First-principles data

Within LAK, PbTiO3 (R-3c) is found to have a strong-absorption onset (α = 10 μm⁻¹) of 3.205 eV, a reflectance at 589 nm of 23.09 %, a refractive index at a wavelength of 589 nm of 2.850, an extinction coefficient k at 589 nm of 0.000, a refractive index at a wavelength of 193 nm of 2.241 and an extinction coefficient k at 193 nm of 1.729. Experiment gives PbTiO3 (P4mm) a refractive index of 2.668 (ceramic, at 633 nm).
Li3NbO4 (I-43m) was studied in GGA-PBEsol, where its strong-absorption onset (α = 10 μm⁻¹) equals 4.500 eV, its reflectance at 589 nm equals 14.61 %, its refractive index at a wavelength of 589 nm equals 2.238, its extinction coefficient k at 589 nm equals 0.000, its refractive index at a wavelength of 193 nm equals 1.756 and its extinction coefficient k at 193 nm equals 1.020.
YAlO2S (P4mm) (-1.2% biaxial strain in the (001) plane) was studied in HSE, where its strong-absorption onset (α = 10 μm⁻¹) equals 5.597 eV, its reflectance at 589 nm equals 12.11 %, its refractive index at a wavelength of 589 nm equals 2.067, its extinction coefficient k at 589 nm equals 0.000, its refractive index at a wavelength of 193 nm equals 2.822 and its extinction coefficient k at 193 nm equals 0.426.
Within evGW@r²SCAN, YScCu2Te4 (P2/m) is found to have a strong-absorption onset (α = 10 μm⁻¹) of 2.193 eV, a reflectance at 589 nm of 36.23 %, a refractive index at a wavelength of 589 nm of 4.011, an extinction coefficient k at 589 nm of 0.227, a refractive index at a wavelength of 193 nm of 1.964 and an extinction coefficient k at 193 nm of 1.703.